crystal  space group  method  DOS(E_F) [per eV per atom]
LaCo2Si2  P4/nmm  r2SCAN  0.68
LaScGa4  P6/mmm  r2SCAN  0.57
SrMg3Zn3  P63/m  r2SCAN  0.52
ScMgPd2Ga2  P-3m1  r2SCAN  0.44